At the r2SCAN+rVV10 level, C2/m Nb2Se(001) on P63mc BeO(10-10) (remark: this method failed a lab check: work of separation) shows a W$_{sep}$ of 0.647 J/m^2. At the a dielectric-dependent hybrid with spin–orbit coupling level, the β-AlGaO$_{3}$/β-Al$_{0.75}$In$_{0.25}$GaO$_{3}$ heterojunction grown on β-Ga$_{2}$O$_{3}$(010) shows a conduction band offset E$_{c}$(second layer) − E$_{c}$(first layer) of -0.549 eV, a calculated band gap E$_{g}$ of the first layer of 6.12 eV and a calculated band gap E$_{g}$ of the second layer of 5.54 eV. According to r2SCAN+rVV10 with HSE06 band edges, the Ba$_{3}$W$_{2}$O$_{9}$(11-20)/AuBr(001) interface has a valence band offset E$_{v}$(film) − E$_{v}$(substrate) of 0.0880 eV and a conduction band offset E$_{c}$(film) − E$_{c}$(substrate) of 2.51 eV. According to r2SCAN+rVV10, Cd(0001) deposited on quartz-type GeO$_{2}$(0001) has a metal–substrate distance of 3.13 Å. At the r2SCAN+rVV10 level, Nd$_{2}$O$_{3}$(0001) on top of SrTiO$_{3}$(100) shows a W$_{sep}$ of 1.51 J/m^2, a shortest interfacial contact distance of 1.88 Å and a dipole potential step across the interface of -0.349 eV. At the r2SCAN+rVV10 with HSE06 band edges level, the Ca$_{3}$PN(110)/tetragonal BaTiO$_{3}$(100) interface, fit 2 shows a valence band offset E$_{v}$(film) − E$_{v}$(substrate) of 2.81 eV and a conduction band offset E$_{c}$(film) − E$_{c}$(substrate) of 1.14 eV. According to r2SCAN, silicon triboride (#74) has a magnetization M of 0.00 Bohr magnetons per atom. According to r2SCAN+rVV10 with HSE06 band edges, the CdTe(110)/Ca$_{3}$SiO(001) interface has a valence band offset E$_{v}$(film) − E$_{v}$(substrate) of -1.01 eV and a conduction band offset E$_{c}$(film) − E$_{c}$(substrate) of -0.272 eV. At the r2SCAN+rVV10 with HSE06 band edges level, the La$_{2}$O$_{2}$S(0001)/AlAs(111)A interface shows a valence band offset E$_{v}$(film) − E$_{v}$(substrate) of -2.53 eV and a conduction band offset E$_{c}$(film) − E$_{c}$(substrate) of -0.428 eV. At the r2SCAN+rVV10 with HSE06 band edges level, ZrAl$_{3}$(001) on an AlInP$_{2}$(001) [zincblende (100)] substrate (remark: this method failed a lab check: a barrier's change between two metals on one substrate) shows an E$_{c}$ − E$_{F}$ at the interface of 1.35 eV and an E$_{F}$ − E$_{v}$ at the interface of 0.840 eV. At the r2SCAN+rVV10 with HSE06 band edges level, C2/c SrGeO3(10-1) on I-42d SiO2(001), fit 2 shows a valence band offset E$_{v}$(film) − E$_{v}$(substrate) of 1.35 eV and a conduction band offset E$_{c}$(film) − E$_{c}$(substrate) of -1.21 eV. According to r2SCAN+rVV10, Im-3m Cr(100) on P4/nmm PbClF(001) (remark: this method failed a lab check: work of separation) has a W$_{sep}$ of 0.800 J/m^2. At the HSE06 with r2SCAN's spin-orbit shift level, a vertical CF/WTeS heterostructure of monolayers shows a calculated band gap E$_{g}$ of the bottom layer of 1.65 eV and a calculated band gap E$_{g}$ of the top layer of 4.91 eV. At the r2SCAN level, La3BiO6 (Ia-3) shows a volume of 18.1 A^3/atom. According to r2SCAN+rVV10 with HSE06 band edges, the HgCdTe$_{2}$(100) [zincblende (110)]/CuGaS$_{2}$(110) interface, fit 2 has a valence band offset E$_{v}$(film) − E$_{v}$(substrate) of 0.493 eV and a conduction band offset E$_{c}$(film) − E$_{c}$(substrate) of -1.26 eV. At the r2SCAN level, La2Si2O7 (P21/c) shows a calculated direct gap E$_{g}$^dir of 5.25 eV. At the r2SCAN+rVV10 level, Pb$_{2}$ZrTiO$_{6}$(110) [perovskite (100)] on top of SrTiO$_{3}$(110) shows a W$_{sep}$ of 1.18 J/m^2, a shortest interfacial contact distance of 1.85 Å and a dipole potential step across the interface of -0.169 eV. At the r2SCAN+rVV10 with HSE06 band edges level, ZrSiS(001) on a TlInTe$_{2}$(100) substrate, fit 2 (remark: this method failed a lab check: a barrier's change between two metals on one substrate) shows an E$_{c}$ − E$_{F}$ at the interface of 0.0338 eV and an E$_{F}$ − E$_{v}$ at the interface of 0.879 eV. According to r2SCAN+rVV10, WSi$_{2}$(110) on top of hexagonal GaN(11-20), fit 2 (remark: this method failed a lab check: work of separation) has a W$_{sep}$ of 2.05 J/m^2. At the r2SCAN+rVV10 level, Pm-3m LaMg(110) on I4/mcm Nb5Si3(110), fit 2 shows a W$_{sep}$ of 2.57 J/m^2, a shortest interfacial contact distance of 2.67 Å and a ΔΦ (film relative to the substrate) of -0.756 eV. According to a dielectric-dependent hybrid with spin–orbit coupling, the β-Al$_{1.25}$Ga$_{0.75}$O$_{3}$/β-Al$_{0.75}$In$_{0.5}$Ga$_{0.75}$O$_{3}$ heterojunction grown on β-Ga$_{2}$O$_{3}$(010) (remark: this method failed a lab check: barrier for holes) has a valence band offset E$_{v}$(first layer) − E$_{v}$(second layer) of -0.104 eV. At the r2SCAN+rVV10 level, CaTe(100) on top of cubic GeTe(100) shows a W$_{sep}$ of 0.414 J/m^2, a shortest interfacial contact distance of 2.91 Å and a dipole potential step across the interface of -0.404 eV. According to r2SCAN+rVV10, Zr$_{3}$GeO$_{8}$(001) on top of NiSi$_{3}$P$_{4}$(102) has a W$_{sep}$ of 0.890 J/m^2, a shortest interfacial contact distance of 1.63 Å and a dipole potential step across the interface of -1.06 eV. According to r2SCAN+rVV10, P63/mmc PdTe(0001) on I222 Ag2BaSnSe4(010) (remark: this method failed a lab check: work of separation) has a W$_{sep}$ of 1.21 J/m^2.